DFT results

When an O atom (bonded to 2 Ga and 1 Zn; 2.94 Å from the defect) at interstitial H (charge -1; as a hydroxyl; nearest metals Ga at 2.5 Å, Zn at 2.5 Å, Zn at 2.5 Å, Zn at 2.6 Å and Ga at 2.7 Å) in amorphous Ga-Zn-O with Ga:Zn = 2:1 is calculated with LAK on r²SCAN geometries (remark: such values missed their lab check; a learned potential made the glass; metals trap two of the electrons; includes a lasting rearrangement of the glass), the C_Q (e²qQ/h) of ¹⁷O is 5.20 MHz.
When an O atom (neighbours Ga at 1.94 Å (which has 5 O), Zn at 2.04 Å (4 O), Zn at 2.13 Å (4 O), In at 2.16 Å (4 O); 2.65 Å from the defect) at an O vacancy (charge 0; the missing O was bonded to 3 In and 1 Zn; nearest metals In at 1.8 Å, In at 2.0 Å, Zn at 2.1 Å, In at 2.6 Å and Ga at 3.3 Å) in amorphous indium gallium zinc oxide with an atomic ratio of In:Ga:Zn = 2:1:1 is calculated with r²SCAN with half a core hole (remark: such values missed their lab check; a learned potential made the glass), the O K-edge NEXAFS onset shift referenced to the same atom without the defect is -0.60 eV and the shift of the intensity-weighted mean energy of the O K-edge absorption vs. the same atom with the defect absent is -0.34 eV.
We ran PBEsol (partly with r²SCAN force constants) + T-matrix on Fe on B's site in cubic BAs (F-43m) (neutral, 1 unpaired electron) (remark: not checked against measurements; leaves out scattering by the defect's spin or reorientation; rough, as its spin state depends on the k-points) and found that its lowest resonance frequency in phonon scattering from the phase shifts, including broad resonances is 1.8 THz.
We ran DFT (r2SCAN) on the P21/c monoclinic phase of Hf0.25Zr0.75O2 with La dopants at 12.5% of cation sites and charge-neutralizing O vacancies at 3.12% of sites (fully relaxed Zr21Hf7La4O62 supercell, one special quasi-random structure) and found that its mean static k value at fixed strain is 20.8, its minimum principal value of the static relative permittivity tensor at fixed strain is 17.9, its intermediate principal static dielectric constant at constant strain is 21.4 and its maximum principal value of the clamped static dielectric tensor (constant strain) is 23.2.
When AlH2(N(CH3)3)* decomposition to AlH2* and N(CH3)3* over Pt(111) is calculated with harmonic transition-state theory on optB88-vdW//rev-vdW-DF2 (remark: the same calculation in rev-vdW-DF2 missed its lab check on barriers; a bond is so stretched that an adsorbate may be little more than its pieces; the path may rise further; only an estimate, as no saddle converged; further bonds break past the saddle), the log10 of the reverse rate constant in s⁻¹ at 300 °C, per site at unit coverages is -13.4.
We ran hybrid DFT (HSE06) on Al on Si's site next to interstitial Cr in diamond cubic Si (Fd-3m) (in its lowest form at each charge) and found that its lowest of the three principal elastic dipole components, charge +1, Fermi level pinned to the VBM (positive = lattice dilation) is 4.6 eV, its elastic dipole P_mid (intermediate eigenvalue, positive for outward expansion of the crystal), charge +1, E_F = VBM is 7.4 eV and its elastic dipole tensor, max. principal value (q = +1, E_F at VBM, > 0 for expansion) is 10.9 eV.
When an O atom (neighbours Ga at 1.89 Å (which has 4 O), Ga at 1.96 Å (4 O), Ga at 1.98 Å (4 O), Zn at 2.19 Å (4 O); 3.83 Å from the defect) at an O vacancy (charge +2; the missing O was bonded to 3 Ga; nearest metals Ga at 2.4 Å, Ga at 2.8 Å, Ga at 2.9 Å, Ga at 3.2 Å and Ga at 3.3 Å) in amorphous indium gallium zinc oxide with an atomic ratio of In:Ga:Zn = 1:4:1 is calculated with r²SCAN ΔSCF (remark: not checked against measurements; a learned potential made the glass; includes a lasting rearrangement of the glass; without the cell's charged background, about 0.2 eV higher per unit of positive charge), the oxygen 1s core-level binding energy minus its mean value in the film without defects is 1.24 eV.
When the band of the C-C stretch of CH3 bonded to C (mixed with the C-C stretch of CH2 bonded to C and Si; one mode per cell) at the reacting site after the step O-H* + Si(nPr)(OMe)3 → O-Si(nPr)(OMe)2* + MeOH on amorphous SiO2 with 4.1 OH/nm² (cell covering 1.5 square nanometres) is calculated with r²SCAN+rVV10 (remark: one small patch, and a learned potential made the glass; the product may have lower forms), the average bond length for the stretching mode is 1.523 Å, the bond-projected interatomic force constant in Cartesian coordinates is 18.5 eV/Å² and the relative contribution of the named vibration to the band is 66 %.